Calculated properties

Calculations on an inhibitor layer of trimethoxy(phenyl)silane (bound by SiPh(OMe)3 → SiC9H13O3* + ½ H2) on clean W(110) surface (1.48 nm² surface unit cell) with rev-vdW-DF2//r2SCAN+rVV10 (remark: r2SCAN+rVV10 missed its lab check on layers' densities and losses; a molecule has in effect broken) yield a reaction energy per newly adsorbed molecule as the surface density rises from 0.7 to 1.3 molecules/nm² of -2.48 eV and a reaction energy per newly adsorbed molecule as the surface density rises from 1.3 to 2 molecules/nm² of -0.95 eV.
With rev-vdW-DF2, we obtain for an ordered monolayer of the sulfonic acid C10H5F17O3S (R-SO3H → RSO3* + H*, R = 1H,1H,2H,2H-perfluorodecyl, H* on a surface anion) on pristine (0001) face of the α polymorph of Al2O3 (remark: not checked against measurements; a small difference, which magnifies errors; at one density or more, a surface atom has sunk, which raises the work function, and another form may be as low) a grafting energy per additional molecule between grafting densities of 2.04 and 2.56 nm⁻² (negative = favourable) of -2.6 eV.
With BEEF-vdW on rev-vdW-DF2 geometries, we obtain for an ordered monolayer of the sulfonic acid C6H6O3S (R-SO3H → RSO3* + H*, R = phenyl, H* on a surface anion) on clean TiO2 anatase (101) (remark: not checked against measurements; a small difference, which magnifies errors) a grafting energy per additional molecule between grafting densities of 2.58 and 3.45 nm⁻² (negative = favourable) of -1.5 eV and a grafting energy per additional molecule between grafting densities of 3.45 and 5.17 nm⁻² (negative = favourable) of 1.0 eV.
Calculations on an ordered monolayer of the silanetriol C8H20O3Si (O-H* + R-Si(OH)3 → O-Si(OH)2R* + H2O, R = octyl) on α-quartz SiO2(0001) with 9.7 geminal silanols per nm² with optB88-vdW on rev-vdW-DF2 geometries (remark: not checked against measurements; the silanes aren't cross-linked; a small difference, which magnifies errors) yield a grafting energy per additional molecule between grafting densities of 3.25 and 4.87 nm⁻² (negative = favourable) of -1.5 eV.
Calculations on an ordered monolayer of the phosphonic acid C18H39O3P (R-PO(OH)2 → RPO3H* + ½ H2, R = octadecyl) on bare Cu(100) surface with r2SCAN+rVV10 on rev-vdW-DF2 geometries (remark: not checked against measurements; a small difference, which magnifies errors; at one density or more, a proton has passed between the heads, so the equation gives their average form) yield a grafting energy per additional molecule between grafting densities of 4.51 and 5.26 nm⁻² (negative = favourable) of -3.4 eV.
Calculations on an inhibitor layer of methoxytrimethylsilane (bound by SiMe3(OMe) → SiC4H11O* + ½ H2) on clean Mo(110) surface (1.54 nm² surface unit cell) with r2SCAN+rVV10 (remark: this method missed its lab check on layers' densities and losses) yield a reaction energy per newly adsorbed molecule as the surface density rises from 0 to 0.7 molecules/nm² of -1.28 eV, a reaction energy per newly adsorbed molecule as the surface density rises from 0.7 to 1.3 molecules/nm² of -1.02 eV, a reaction energy per newly adsorbed molecule as the surface density rises from 1.3 to 2 molecules/nm² of -1.37 eV, a reaction energy per newly adsorbed molecule as the surface density rises from 2 to 2.6 molecules/nm² of -1.10 eV and a reaction energy per newly adsorbed molecule as the surface density rises from 2.6 to 3.3 molecules/nm² of 0.62 eV.
With rev-vdW-DF2, we obtain for an ordered monolayer of the amine C12H27N (R-NH2 → RNH2*, R = dodecyl) on pristine TiN(100) (remark: not checked against measurements; a small difference, which magnifies errors) a grafting energy per additional molecule between grafting densities of 3.20 and 3.74 nm⁻² (negative = favourable) of -1.2 eV and a grafting energy per additional molecule between grafting densities of 3.74 and 4.48 nm⁻² (negative = favourable) of -1.9 eV.
Calculations on an inhibitor layer of pyridine (bound by pyridine + H* → C5H6N*) on model native oxide of W: a-WO3, 4.1 OH nm⁻² (1.46 nm² surface unit cell) with HSE06-D3(BJ)//r2SCAN+rVV10 (remark: r2SCAN+rVV10 missed its lab check on layers' densities and losses; one patch of a glass that a learned potential made; this layer may not form) yield a reaction energy per newly adsorbed molecule as the surface density rises from 0 to 0.7 molecules/nm² of -1.32 eV.